Computed values

Q: What does optB86b-vdW give for zavaritskite (BiOF) (P4/nmm)?
A: The E_form is -1.95 eV atom⁻¹.

Task: estimate the r2SCAN result for ZrNi2Si2 (I4/mmm).
Answer: E_form -0.84 eV atom⁻¹

Q: What does r2SCAN give for SmNiBi2 (P21/m)?
A: The E_form is -0.56 eV atom⁻¹.

Q: What does r²SCAN+rVV10 give for CuAl5S8 (F-43m)?
A: The E_form is -1.19 eV atom⁻¹.